First-principles data

an O vacancy in amorphous In-Ga-Zn oxide (In:Ga:Zn = 1:1:4) (Fermi level at the conduction band minimum, against ½O2) was studied in HSE (remark: a learned potential made the glass; not checked against measurements), where its standard deviation over samples of the formation energy at the most stable site, charge +2 equals 0.16 eV and its standard deviation over samples of the formation energy at the most stable site, charge 0 equals 0.19 eV. hydrogen interstitial in low-density a-InGaZnO₄ with a density of 5.53 g cm⁻³ (Fermi level at the conduction band minimum, against ½H2) was studied in HSE06 (relaxed in HSE06) (remark: a learned potential made the glass; not checked against measurements), where its standard deviation over samples of the formation energy at the most stable site, charge +1 equals 0.13 eV and its s.d. across samples of the lowest-energy-site defect formation energy (charge state -1, hydride-only data for charge state -1) equals 0.25 eV. Within DD-PBE0, amorphous indium gallium oxide (In:Ga = 1:2 in atomic ratio) with interstitial hydrogen (Fermi level at the conduction band minimum, against ½H2) (remark: a learned potential made the glass; not checked against measurements) is found to have a standard deviation over samples of the formation energy at the most stable site, charge +1 of 0.15 eV and a s.d. across samples of the lowest-energy-site defect formation energy (charge state -1, hydride-only data for charge state -1) of 0.11 eV. H interstitial in amorphous In-Ga-Zn-O (In:Ga:Zn = 10:1:1) (Fermi level at the conduction band minimum, against ½H2) was studied in HISS (remark: a learned potential made the glass; not checked against measurements), where its standard deviation over samples of the formation energy at the most stable site, charge +1 equals 0.14 eV and its s.d. across samples of the lowest-energy-site defect formation energy (charge state -1, hydride-only data for charge state -1) equals 0.24 eV. V_O in a-Ga-Zn-O (Ga:Zn = 2:1) (Fermi level at the conduction band minimum, against ½O2) was studied in HISS (remark: a learned potential made the glass; not checked against measurements), where its standard deviation over samples of the formation energy at the most stable site, charge +2 equals 0.40 eV and its standard deviation over samples of the formation energy at the most stable site, charge 0 equals 0.17 eV. H interstitial in amorphous In-Ga-Zn-O (In:Ga:Zn = 5:1:3) (Fermi level at the conduction band minimum, against ½H2) was studied in HSE06 (relaxed in HSE06) (remark: a learned potential made the glass; not checked against measurements), where its standard deviation over samples of the formation energy at the most stable site, charge +1 equals 0.14 eV and its s.d. across samples of the lowest-energy-site defect formation energy (charge state -1, hydride-only data for charge state -1) equals 0.33 eV. Within HISS, V_O in a-In-Zn-O (In:Zn = 1:1) (Fermi level at the conduction band minimum, against ½O2) (remark: a learned potential made the glass; not checked against measurements) is found to have a standard deviation over samples of the formation energy at the most stable site, charge +2 of 0.36 eV and a standard deviation over samples of the formation energy at the most stable site, charge 0 of 0.28 eV. amorphous indium zinc oxide (In:Zn = 1:2 in atomic ratio) with interstitial hydrogen (Fermi level at the conduction band minimum, against ½H2) was studied in DD-PBE0 (remark: a learned potential made the glass; not checked against measurements), where its standard deviation over samples of the formation energy at the most stable site, charge +1 equals 0.14 eV and its s.d. across samples of the lowest-energy-site defect formation energy (charge state -1, hydride-only data for charge state -1) equals 0.13 eV.